Calculated properties

DFT (PBEsol) predicts that a neutral Sb-on-Te antisite in USbTe in P4/nmm (24-atom cell) has a density of electronic states g(E) within roughly 0.4 eV on either side of the Fermi level of 2.152 states/eV per atom, a spin polarisation near the Fermi level of 85.16 %, a M_tot per cell of 19.41 μB and a maximum site-projected spin moment of 2.267 μB.
vdW-DF-cx predicts that LaCoIr in #74 has a density of electronic states g(E) within roughly 0.4 eV on either side of the Fermi level of 1.242 states/eV per atom and a maximum zone-centre phonon frequency ω_max of the modelled cell of 230.7 1/cm.
BEEF-vdW gives a neutral Ag-on-Ge antisite in Ag2SnGeTe4 in Fmm2 (32-atom cell) a density of electronic states g(E) within roughly 0.4 eV on either side of the Fermi level of 0.339 states/eV per atom.
DFT-LDA gives Mn substituting for Zr (12-fold site) in Zr5Te4 in I4/m (1 in 15) a density of electronic states g(E) within roughly 0.4 eV on either side of the Fermi level of 0.676 states/eV per atom, a spin polarisation near the Fermi level of -5.50 %, a M_tot per cell of 2.939 μB and a maximum site-projected spin moment of 3.778 μB.
r2SCAN meta-GGA predicts that Ba2IrRh3Ga10 in #8 has a density of electronic states g(E) within roughly 0.4 eV on either side of the Fermi level of 0.424 states/eV per atom and a ΔH_mix relative to BaIr2Ga5 (Immm) and BaRh2Ga5 (Immm) of -0.155 meV/atom.
r²SCAN+rVV10 gives a neutral Fe-on-Pt antisite defect (next to 6 Fe and 6 Ni) in Fe4Pt3Ni5 in #38 (24-atom simulation cell) a density of electronic states g(E) within roughly 0.4 eV on either side of the Fermi level of 0.732 states/eV per atom, a spin polarisation near the Fermi level of -61.74 %, a M_tot per cell of 37.38 μB and a maximum site-projected spin moment of 3.281 μB.
r2SCAN meta-GGA gives Hf15Te11Br in Cm a density of electronic states g(E) within roughly 0.4 eV on either side of the Fermi level of 0.519 states/eV per atom.
r²SCAN-L gives Se incorporated on the S sublattice in Zr2AgS4 in #227 (1-in-32 replacement) a density of electronic states g(E) within roughly 0.4 eV on either side of the Fermi level of 0.425 states/eV per atom.
r2SCAN meta-GGA gives Au incorporated on the Pd sublattice (site 1 of 4) in MoPd9Ag2 in #123 (1-in-18 replacement) a density of electronic states g(E) within roughly 0.4 eV on either side of the Fermi level of 0.915 states/eV per atom.
TM gives Mg2Th in #227 a density of electronic states g(E) within roughly 0.4 eV on either side of the Fermi level of 0.976 states/eV per atom.
DFT-LDA predicts that Pd incorporated on the Au sublattice in CoAuSn6 in #148 (1-in-4 replacement) has a density of electronic states g(E) within roughly 0.4 eV on either side of the Fermi level of 0.569 states/eV per atom.
r2SCAN meta-GGA gives a neutral vacant Al site (site 3 of 6) in PtNiCu2Al6 in #156 (30-atom simulation cell) a density of electronic states g(E) within roughly 0.4 eV on either side of the Fermi level of 0.218 states/eV per atom.
rev-vdW-DF2 predicts that a neutral vacant F site in Cs2NaWF6 in #225 (30-atom simulation cell) (remark: doubtful: the average over energy may be far from the value at the Fermi level itself, and can even change the other way) has a density of electronic states g(E) within roughly 0.4 eV on either side of the Fermi level of 0.840 states/eV per atom.
r2SCAN meta-GGA gives WCrB2 in I41md a density of electronic states g(E) within roughly 0.4 eV on either side of the Fermi level of 0.457 states/eV per atom.
DFT (PBEsol) gives Cl incorporated on the S sublattice in Pd3S4 in #227 (1-in-32 replacement) a density of electronic states g(E) within roughly 0.4 eV on either side of the Fermi level of 0.458 states/eV per atom.
rev-vdW-DF2 predicts that TaTiMo2Al12 in #139 has a density of electronic states g(E) within roughly 0.4 eV on either side of the Fermi level of 0.383 states/eV per atom.